Sb2S3 (R-3m), sheet, 1 layer; PBE+D3(BJ); average distance from each atom to its closest neighbor 2.707 Å; height difference Δz between the highest and lowest atoms 6.517 Å; a 3.873 Å
1T-Li2MnO2, (0001) face, film thickness 15.7 Å; PBEsol+U (remark: doubtful: it includes the strain energy of another functional's geometry); γ_surf 0.59 J m-2
Co1 Ge1 Pt1 Si1 (No. 26); PET-OMat-S (machine-learned potential); minimum optical phonon frequency ω_min at the Γ point (imaginary modes negative) 87.04 cm⁻¹
GeSe (germanium selenide), two-dimensional crystal; hybrid DFT (HSE06); theoretical band gap 1.67 eV
Al6 Co2 Ir1 Ni3 (No. 139), neutral Al on the Ni site (14-fold site), 24-atom simulation cell; DFT (PBE); DOS near EF (about ±0.4 eV) 0.501 states/eV per atom; spin polarization ratio near the Fermi energy -8.62 %
Ga6 S3 Se1 Te2, two-dimensional crystal; DFT (PBE) (remark: doubtful: the cell and its end members may not have kept one structure); mixing energy relative to isostructural Ga2SeS and Ga2TeS sheets -2.744 meV/atom
MgV2O6 (C2/m), neutral O vacancy (2-fold site), 27-atom cell; DFT (r2SCAN) (remark: doubtful: the result may have an error that comes from the set-up or the analysis); average displacement of first-nearest-neighbor atoms away from the defect site 0.370 Å
CrOCl (chromium(III) oxychloride) (No. 59), two-dimensional crystal, 3-layer; r2SCAN+rVV10; valence band maximum below the vacuum level 6.39 eV